Computed values

| Formula | Space group | Case | Functional | Remark | Result |
|---|---|---|---|---|---|
| Si | Fd-3m | vanadium replacing silicon at the intrinsic stacking fault on the (111) plane, charge state +1 | r2SCAN | the charge may not stay on the guest; the cell has no gap, so the charge may not stay on the guest | magnetic moment of V (on the site nearest the fault plane) 1.32 μB; magnetic moment of V (far from the fault) 1.20 μB |
| Ta2AlC | P6_3/mmc | vanadium hopping between interstitial positions | r2SCAN | - | magnetic moment of V (in the lowest state) 0 μB; relaxation volume (in the lowest state) 12.0 Å³; shortest V-Al distance (in the lowest state) 2.31 Å; shortest V-Ta distance (in the lowest state) 2.64 Å |